DFT results

Task: estimate the r2SCAN+rVV10 result for MgSn2O5 in Cm, No. 8.
Answer: volumetric mass density 5.53 g/cm3, energy above the convex hull of competing phases 173 meV per atom and cohesive energy of the solid 4.92 eV/atom

Experiment gives TaRe3 (I-43m) a density of 19.3 g/cm³ (approximate).
Q: What does r2SCAN give for TaRe3 in Fm-3m, No. 225?
A: The volumetric mass density is 19.85 g/cm3, the cohesive energy of the solid is 7.70 eV/atom and the density of states at the Fermi level is 0.87 per eV per atom.